Calculations on SeTeZr (C2/m) with rVV10 yield a θD from the mean sound velocity of 200.9 K.
With DFT-PBEsol, we obtain for BaAg2ZnSb (Imm2) a θD from the mean sound velocity of 184.6 K.
Calculations on Ti4W (C2/m) with DFT-PBEsol yield a θD from the mean sound velocity of 336.4 K.
With DFT-PBEsol, we obtain for Cd5OTe4 (I-4m2) a θD from the mean sound velocity of 149.8 K.
With DFT-r2SCAN, we obtain for AlCuSe2 (P42/m) a θD from the mean sound velocity of 148.3 K.
Calculations on Mn3Ga (Pmm2) with MACE-MPA-0 (machine-learned potential) yield a θD from the mean sound velocity of 379.9 K.
Calculations on ILiO2Sr2 (R-3m) with DFT-PBEsol yield a θD from the mean sound velocity of 251.5 K.
Calculations on Mo6Ta (Fmmm) with EAM (force field) yield a θD from the mean sound velocity of 420.6 K.
In the lab, CaO3Ti (Pnma) shows a Debye temperature of 750 K (calorimetric, from low-temperature heat capacity). Calculations on orthorhombic CaO3Ti (Pnma) with DFT-r2SCAN yield a θD from the mean sound velocity of 781.4 K.
With DFT (LDA), we obtain for RePd2Co (I4/mmm) a θD from the mean sound velocity of 424.4 K.
Calculations on MoPt2Se5Te (Cm) with DFT-r2SCAN (remark: doubtful: it relaxed to a cell whose proportions differ from the given one's by over 8%) yield a θD from the mean sound velocity of 150.3 K.
With HSEsol, we obtain for Al2BaIn2O7 (P63/m) (at 4.5 GPa) a θD from the mean sound velocity of 489.7 K.